{"compound": "CsCu3S2", "space_group": "P-3m1", "system": "As substituting for S, 1 in 12", "method": "r²SCAN", "remark": "doubtful: the moment doesn't fit the electron count, so bands are partly filled on this k-mesh", "net spin magnetic moment per cell [μB]": 0.556, "maximum site-projected spin moment [μB]": 0.081}
{"compound": "CaF4V", "space_group": "I4_1md, No. 109", "system": "Br(F) center (next to 1 Ca and 2 V), 1 out of 16", "method": "r²SCAN+rVV10", "net spin magnetic moment per cell [μB]": 12, "maximum site-projected spin moment [μB]": 2.435}
{"compound": "CsRbTe", "space_group": "P4/nmm", "system": "neutral Rb vacancy, 24-atom cell", "method": "GGA-PBEsol", "net spin magnetic moment per cell [μB]": 1, "maximum site-projected spin moment [μB]": 0.147}
{"compound": "In7PAs4Sb2", "space_group": "R3m", "system": "neutral In vacancy (site 1 of 7), 42-atom cell", "method": "r²SCAN", "remark": "doubtful: the moment doesn't fit the electron count, so bands are partly filled on this k-mesh", "net spin magnetic moment per cell [μB]": 1.669, "maximum site-projected spin moment [μB]": 0.343}
{"compound": "YAP (AlO3Y)", "system": "Ca(Y) center, 1 out of 8", "method": "GGA-PBEsol", "remark": "doubtful: the moment doesn't fit the electron count, so bands are partly filled on this k-mesh", "net spin magnetic moment per cell [μB]": 0.522, "maximum site-projected spin moment [μB]": 0.041}
{"compound": "CrF5", "space_group": "Pbcm, No. 57", "system": "Cl(F) center (site 3 of 4), 1 out of 20", "method": "r²SCAN+rVV10", "net spin magnetic moment per cell [μB]": 4, "maximum site-projected spin moment [μB]": 1.007}
{"compound": "Ca9O2Sn3", "space_group": "P-3m1, No. 164", "system": "neutral V(Sn) center (site 2 of 2), 28-atom simulation cell", "method": "HSE", "net spin magnetic moment per cell [μB]": 2, "maximum site-projected spin moment [μB]": 0.061}
{"compound": "CdZnSe2", "space_group": "C2", "system": "Bi substituting for Se (next to 1 Cd and 3 Zn), 1 in 18", "method": "r²SCAN", "net spin magnetic moment per cell [μB]": 1, "maximum site-projected spin moment [μB]": 0.239}